DFT results

monoclinic intermetallic Co₂Ni₂CuRu₂ in Pm, no. 6; DFT-HSE06; calculated band gap E_g 0.00 eV